Simulation summary

Calculations on an O atom (bonded to 1 In and 3 Zn; 3.27 Å from the defect) at an O vacancy holding one H (charge -1; as H on metal; the missing O was bonded to 1 In, 1 Ga and 1 Zn; nearest metals In at 1.7 Å, Ga at 1.8 Å, Zn at 2.1 Å, Zn at 2.8 Å and Ga at 3.1 Å) in non-crystalline InGaZnO4 formed by cooling at 3 kelvin per picosecond with r²SCAN (remark: not checked against measurements; a learned potential made the glass; metals trap two of the electrons, and in HSE06 such forms are almost never as stable as charge +1; without the cell's charged background, about 0.2 eV higher per unit of positive charge; with the core hole its sign may differ) yield an initial-state O 1s core-level binding energy shift relative to the O average in the defect-free film of -0.42 eV and an initial-state oxygen 1s core-electron binding energy minus that of the same atom without the defect of -0.22 eV.

Calculations on an O atom (bonded to 3 Ga and 1 Zn; 3.50 Å from the defect) at interstitial H (charge +1; as a hydroxyl; nearest metals Zn at 2.4 Å, Ga at 2.6 Å, Ga at 2.6 Å, Zn at 2.8 Å and Zn at 2.8 Å) in amorphous Ga-Zn mixed oxide with a molar Ga-to-Zn ratio of 5:1 with r²SCAN (remark: not checked against measurements; a learned potential made the glass; without the cell's charged background, about 0.2 eV higher per unit of positive charge; with the core hole its sign may differ) yield an initial-state O 1s core-level binding energy shift relative to the O average in the defect-free film of 0.28 eV and an initial-state oxygen 1s core-electron binding energy minus that of the same atom without the defect of 0.18 eV.

With r²SCAN, we obtain for an O atom (bonded to 2 In and 2 Zn; 3.01 Å from the defect) at an O vacancy (charge 0; the missing O was bonded to 2 In and 2 Zn; nearest metals In at 1.4 Å, Zn at 2.1 Å, In at 2.7 Å, Zn at 3.2 Å and Zn at 3.3 Å) in amorphous In-Zn mixed oxide with a molar In-to-Zn ratio of 1:3 (remark: not checked against measurements; a learned potential made the glass; includes a lasting rearrangement of the glass; with the core hole its sign may differ) an initial-state O 1s core-level binding energy shift relative to the O average in the defect-free film of 0.29 eV and an initial-state oxygen 1s core-electron binding energy minus that of the same atom without the defect of 0.34 eV.

With r²SCAN, we obtain for an O atom (bonded to 2 Ga and 1 Zn; 2.56 Å from the defect) at an O vacancy (charge +2; the missing O was bonded to 1 In, 1 Ga and 2 Zn; nearest metals Ga at 1.9 Å, In at 2.4 Å, Zn at 2.4 Å, Zn at 2.9 Å and Zn at 3.0 Å) in amorphous mixed oxide of indium, gallium and zinc in the atomic proportions 3:1:2 (remark: not checked against measurements; a learned potential made the glass; includes a lasting rearrangement of the glass; without the cell's charged background, about 0.2 eV higher per unit of positive charge; with the core hole its sign may differ) an initial-state O 1s core-level binding energy shift relative to the O average in the defect-free film of 0.61 eV and an initial-state oxygen 1s core-electron binding energy minus that of the same atom without the defect of 0.56 eV.

Calculations on an O atom (bonded to 3 Ga; 3.04 Å from the defect) at an O vacancy (charge 0; the missing O was bonded to 1 In and 2 Ga; nearest metals Ga at 1.5 Å, Ga at 1.5 Å, In at 2.3 Å, Ga at 2.7 Å and Ga at 3.5 Å) in amorphous In-Ga-Zn oxide (In:Ga:Zn = 2:3:1) with r²SCAN (remark: not checked against measurements; a learned potential made the glass; with the core hole its sign may differ) yield an initial-state O 1s core-level binding energy shift relative to the O average in the defect-free film of 0.56 eV and an initial-state oxygen 1s core-electron binding energy minus that of the same atom without the defect of -0.29 eV.

With r²SCAN, we obtain for an O atom (bonded to 3 In and 1 Ga; 2.78 Å from the defect) at an O vacancy holding two H (charge +2; as one H on metal and a hydroxyl; the missing O was bonded to 2 In, 1 Ga and 1 Zn; nearest metals Zn at 2.0 Å, Ga at 2.1 Å, In at 2.5 Å, In at 2.9 Å and Ga at 3.2 Å) in amorphous mixed oxide of indium, gallium and zinc in the atomic proportions 1:2:1 (remark: not checked against measurements; a learned potential made the glass; without the cell's charged background, about 0.2 eV higher per unit of positive charge; with the core hole its sign may differ) an initial-state O 1s core-level binding energy shift relative to the O average in the defect-free film of 0.43 eV and an initial-state oxygen 1s core-electron binding energy minus that of the same atom without the defect of 0.28 eV.